r2SCAN+rVV10 gives GaHTe (Cm) an electrons per atom (filled shells, Ga 4s) of 1.2, a band centre from the valence band top (filled shells, Ga 4s) of -6.38 eV, an electrons per atom (filled shells, Ga 4p) of 1.9, an electrons per atom (filled shells, H 1s) of 1.0, a band centre from the valence band top (filled shells, H 1s) of -5.68 eV and an electrons per atom (filled shells, Te 5s) of 1.7.
r2SCAN+rVV10 predicts that AlAs₂Fr₂Li (Ibam) has a volume of 29.9 Å³ per atom.